Simulation summary

formula	space group	case	theory	result
Bi1 Mn2 Mo1 O8	C2/m	-	PBE+U	magnetic moment 0.6 μ_B/atom
Sb3 Sc1 Se3 Te3	R3m	-	PBE+D3(BJ)	crystal density 6.106 g/cm3; average nearest-neighbor distance 2.877 Å; lattice parameter a 4.097 Å; c-axis lattice parameter 57.80 Å; avg. NN distance at the Sc site (6 neighbors) 2.912 Å
Co1 O1 Pt1 Se1	R3m	ε_[11̄00] = +2.25%, uniaxial	DFT-PBE	mean Fermi velocity ⟨v_F⟩ 3.109 10⁵ m/s; elastic strain energy 2.233 meV/atom; stress along the uniaxial loading direction (positive for tension) 2.397 GPa
Al6 Fe1 Mo1	C2/m	under biaxial strain of -2.4% in the (100) plane	MACE-MPA-0 (machine-learned potential)	average volume per atom 14 Å³/atom